Task: estimate the r2SCAN result for Ba$_{Ga}$ in beta-gallium(III) oxide (fourfold-coordinated (tetrahedral) Ga site, net charge -1).
Answer: distance of the barium atom from its nominal lattice position 0.09 Å